DFT results

* CuNa2O10Si4 (P-1): r²SCAN electron density of states mass 13 m_e, effective density of conduction states at 300 K 1.2e+21 per cm³, distance to the next conduction band of its spin 1.83 eV, hole mass 34 m_e, hole density of states mass 17 m_e, effective density of valence states at 300 K 1.8e+21 per cm³
* Au3Cs5F (I4/mcm): r²SCAN theoretical band gap 0.0 eV
* La5CuTi2O7S5 (Pnma): r²SCAN electrons per atom (filled shells, La 5d) 1.4, band centre from the valence band top (filled shells, La 5d) -3.51 eV, electrons per atom (filled shells, La 4f) 0.2, band centre from the valence band top (filled shells, La 4f) -2.53 eV, electrons per atom (filled shells, Cu 3d) 9.7, band centre from the valence band top (filled shells, Cu 3d) -1.43 eV
* Ca2SiS4 (Pnma): r²SCAN shear modulus 20.9 GPa, Young's modulus 54.5 GPa, Poisson ratio 0.30, density 2.27 g/cm³, hydrostatic bulk modulus 45.1 GPa, universal anisotropy index 0.38
* H6SSi2 (Pbcn): r2SCAN+rVV10 electron mass (along a) 0.85 m_e, electron mass (along b) 1.1 m_e, electron mass (along c) 1.5 m_e
* Ga2InLa5 (I4/mcm): r²SCAN states at the Fermi level per eV per atom of its element (La 5d) 1.08, states at the Fermi level per eV per atom of its element (La 4f) 0.10, states at the Fermi level per eV per atom of its element (In 5s) 0.022, states at the Fermi level per eV per atom of its element (In 5p) 0.30, states at the Fermi level per eV per atom of its element (Ga 4s) 0.033, states at the Fermi level per eV per atom of its element (Ga 4p) 0.48
* BaGeO9Si3 (P-6c2): r2SCAN shifted to the HSE06 gap refractive index at 589 nm (across c) 1.66, refractive index at 589 nm (along c) 1.65
* Tl2BiSbSe4 (Imma): r2SCAN+rVV10 formation energy -0.4 eV per atom
* Hf3Ru2Au (P4/mmm): r²SCAN states at Fermi level with spin-orbit coupling 0.41 per eV per atom
* YAgS2 (R-3m): r2SCAN+rVV10 volume 26 Å³ per atom
* YAg(CO3)2 (C2/c): r²SCAN r2SCAN gap without the coupling 3.63 eV
* At2GeSc2 (R-3m): r2SCAN+rVV10 electron density of states mass 2.1 m_e, effective density of conduction states at 300 K 7.5e+19 per cm³, distance to the next conduction band 1.89 eV, hole mass 0.49 m_e, hole density of states mass 1.1 m_e, effective density of valence states at 300 K 2.9e+19 per cm³